Simulation summary

Formula; Space group; System; Theory; Remark; Result
hexagonal VGe2(11-20) slab; No. 180; 4.0 Å thick film; HSE06 hybrid DFT; doubtful: it includes the strain energy of another functional's geometry; surface energy 1.24 J/m²
WCr2; -; (001) film, about 13 Å thick, with Mo for the outermost Cr; MS1; -; calculated band gap 0.00 eV
tetragonal Rh3BSn(100) slab; No. 140; 11.4 Å thick film; HSE06 hybrid DFT; -; work function 4.35 eV
trigonal Lu2O2S; No. 164; N substituting for O, substituted fraction x = 1/12; r2SCAN+D4; -; "net spin moment of the cell 1 μB; largest spin moment on one atom 0.641 μB"
tetragonal FeCo4Ga5; No. 123; -; HSE06 hybrid DFT; doubtful: the run may have ended in a false, metastable or unconverged electronic or spin state; magnetic moment 0.14 μB per atom
BaPtN; P42/mmc; neutral N vacancy, 24-atom cell; DFT (PBEsol); -; density of states within about 0.4 eV of the Fermi level 0.390 states/eV per atom
Cs3K2NaAs2; C2/m; -; SevenNet-l3i5 (machine-learned potential); -; elastic Debye temperature 123.1 K
hexagonal NbAu2; No. 191; W substituting for Nb, substituted fraction x = 1/9; r2SCAN+rVV10; doubtful; substitution energy 2.11 eV
orthorhombic Ba2CdP2; No. 36; -; r2SCAN meta-GGA; -; hole mass (harmonic mean over directions) 0.404 m_e
Sn2SSe3; Cm; sheet, 2 layers; TASK; -; calculated band gap 1.51 eV
trigonal ordered Ba0.5Ca0.5CuSi(11-20) slab; No. 164; 8.2 Å thick film; DFT-LDA; doubtful: it includes the strain energy of another functional's geometry; surface energy 1.10 J/m²
Ba3Ga2; C2/c; -; DFT (PBEsol); -; volume 34.7 Å³ per atom
NbVN2; P-6m2; Sn substituting for Nb (site 2 of 2), 1 in 12; r2SCAN meta-GGA; -; "lattice constant a 2.879 Å; lattice constant c 16.22 Å; mean distance from the doped site to its 6 nearest neighbours 2.302 Å; change in volume per atom 0.895 %"
monoclinic Cd6S2Se3Te; No. 8; Bi substituting for Se (site 2 of 3), substituted fraction x = 1/9; r2SCAN+D4; doubtful: it includes the strain energy of another functional's geometry; substitution energy 2.61 eV
Nb2Rh; I4/mcm; (101) surface, 6.0 Å film; HSE06 hybrid DFT; -; density of states within about 0.2 eV of the Fermi level 0.708 states/eV per atom
orthorhombic FePtPd2Ni12; No. 25; neutral missing Ni atom (site 5 of 8), supercell size: 32 atoms; DFT (PBEsol); doubtful; net spin moment of the cell 22.97 μB